| Compound | Symmetry | System | Method | Remark | Griffith K_Ic for the least tough crack-front direction [MPa m^0.5] | Griffith fracture toughness K_Ic (max. over crack front orientations) [MPa m^0.5] |
|---|---|---|---|---|---|---|
| Rh2Si | Pnma | cleavage on the (001) plane, Co2Si-type structure, axes b < a < c | DFT-r2SCAN | this method missed its lab check; r2SCAN probably overstates the clean faces' magnetism; leaves out plastic flow and lattice trapping | 0.97 | 1.11 |